| Crystal | Symmetry | Case | Functional | Remark | Largest spin moment on one atom [μB] |
|---|---|---|---|---|---|
| Ag2MnSnS4 | I-4 | - | GGA-PBEsol | - | 3.985 |
| Y2MnZrS6 | R3 | - | N12 | - | 4.213 |
| Cs2KMoBr3Cl3 | Fmm2 | - | optPBE-vdW | - | 2.445 |
| Zn3Mo2O9 | P21/m | substitutional bismuth impurity at the zinc site (site 2 of 3), 1 in 6 | r²SCAN+D3(BJ) | doubtful: differences from other cells or methods may come from unequal k-meshes, smearings or other settings | 0.168 |
| RbEuAsS3 | P21/c | - | MS-PBEl | - | 6.607 |
| Ba3Hf2O7 | I4/mmm | V substituting for Hf, 1 in 4 | WC | - | 0.909 |
| GdBi2O4Cl | P4/mmm | under -3% of biaxial strain in the (001) plane | TM | - | 6.742 |
| NbCrTe5(010) slab | P21/m | 7.6 Å film | r²SCAN | - | 3.307 |
| Mg3MnN3 | Cmcm | - | r²SCAN | - | 1.718 |
| K2MnI6 | Fm-3m | - | GGA-PBEsol | - | 3.215 |
| FeCo3Ga2 | P4/mmm | substitutional zinc impurity at the iron site, 1 in 4 | r²SCAN | doubtful | 3.070 |
| LaOH | F-43m | neutral Li interstitial, 24-atom cell | TM | - | 0.147 |